{"compound": "L11 CuPt", "space_group": "R-3m", "system": "-1% isotropic strain within the (0001) plane", "method": "PBE", "lattice constant a [Å]": 2.708, "unit-cell parameter c [Å]": 13.11, "D_calc [g/cm3]": 15.47, "mean NN distance [Å]": 2.686, "distance from platinum to the closest atom in its first coordination shell [Å]": 2.686, "first-shell Pt bond distance (max.) [Å]": 2.708, "experiment": "unstrained CuPt (hongshiite, R-3m): density = 15.63 g/cm³; unstrained CuPt (L1_1 (rhombohedral, ordered), R-3m): a = 2.7, c = 12.9 Å"}
{"compound": "S₆Sn₂V", "space_group": "P-3m1", "system": "at p = 3 GPa", "method": "rev-vdW-DF2", "lattice constant a [Å]": 3.532, "unit-cell parameter c [Å]": 16.38, "D_calc [g/cm3]": 4.512, "mean NN distance [Å]": 2.502}
{"compound": "MgZnF4", "space_group": "I41/amd", "method": "PBE", "lattice constant a [Å]": 5.037, "unit-cell parameter c [Å]": 10.07, "D_calc [g/cm3]": 4.306, "mean NN distance [Å]": 2.172}
{"compound": "O₂Si", "space_group": "Fddd", "system": "uniaxial strain ∥ [100]: +1%", "method": "PBEsol", "lattice constant a [Å]": 4.786, "b [Å]": 9.477, "unit-cell parameter c [Å]": 14.72, "D_calc [g/cm3]": 2.391, "mean NN distance [Å]": 1.617, "distance from oxygen to the closest atom in its first coordination shell [Å]": 1.611, "experiment": "unstrained O2Si (hexagonal quartz-like): density = 2.65 g/cm³"}
{"compound": "NbO₈Ti₂W", "space_group": "Cm", "system": "-0.5% isotropic strain within the (001) plane", "method": "r2SCAN", "lattice constant a [Å]": 12.45, "b [Å]": 3.829, "unit-cell parameter c [Å]": 6.612, "D_calc [g/cm3]": 5.619, "mean NN distance [Å]": 1.884, "distance from titanium to the closest atom in its first coordination shell [Å]": 1.742}
{"compound": "AlGaInO₆Sc", "space_group": "R3", "system": "uniaxial strain ∥ [0001]: -0.75%", "method": "PBEsol", "lattice constant a [Å]": 5.137, "unit-cell parameter c [Å]": 13.85, "D_calc [g/cm3]": 5.549, "mean NN distance [Å]": 1.952, "distance from gallium to the closest atom in its first coordination shell [Å]": 1.953, "first-shell Ga bond distance (max.) [Å]": 2.074}
{"compound": "CoRh", "space_group": "R-3m", "system": "uniaxial strain ∥ [0001]: +0.8%", "method": "PBEsol", "lattice constant a [Å]": 2.600, "unit-cell parameter c [Å]": 12.58, "D_calc [g/cm3]": 10.95, "mean NN distance [Å]": 2.579, "distance from cobalt to the closest atom in its first coordination shell [Å]": 2.579, "first-shell Co bond distance (max.) [Å]": 2.600}
{"compound": "Sn2S2SeTe", "space_group": "P3m1", "method": "PBE+D3(BJ)", "lattice constant a [Å]": 3.797, "unit-cell parameter c [Å]": 24.19, "D_calc [g/cm3]": 5.587, "mean NN distance [Å]": 2.698, "distance from tin to the closest atom in its first coordination shell [Å]": 2.618, "first-shell Sn bond distance (max.) [Å]": 2.933}
{"compound": "B₄Co₃Ni₅", "space_group": "Amm2", "system": "at p = 8 GPa", "method": "PBE", "lattice constant a [Å]": 4.187, "b [Å]": 6.969, "unit-cell parameter c [Å]": 6.975, "D_calc [g/cm3]": 8.380, "mean NN distance [Å]": 2.058, "distance from nickel to the closest atom in its first coordination shell [Å]": 2.096}
{"compound": "Ge₂Pd₂Ru₃Si₃", "space_group": "Cmmm", "system": "at p = 4.5 GPa", "method": "r2SCAN", "lattice constant a [Å]": 4.211, "b [Å]": 21.25, "unit-cell parameter c [Å]": 2.958, "D_calc [g/cm3]": 9.356, "mean NN distance [Å]": 2.556, "distance from silicon to the closest atom in its first coordination shell [Å]": 2.551}
{"compound": "Al₂BiO₆Sc", "space_group": "I-42m", "method": "PBEsol", "lattice constant a [Å]": 5.198, "unit-cell parameter c [Å]": 7.453, "D_calc [g/cm3]": 6.662, "mean NN distance [Å]": 1.969, "distance from aluminum to the closest atom in its first coordination shell [Å]": 1.863, "first-shell Al bond distance (max.) [Å]": 1.911}
{"compound": "Sn₂Sr₃Te₇", "space_group": "I4/mmm", "system": "at p = 2 GPa", "method": "PBEsol", "lattice constant a [Å]": 5.457, "unit-cell parameter c [Å]": 26.63, "D_calc [g/cm3]": 5.836, "mean NN distance [Å]": 2.933, "average Sr-site bond length (first coordination sphere) [Å]": 3.531}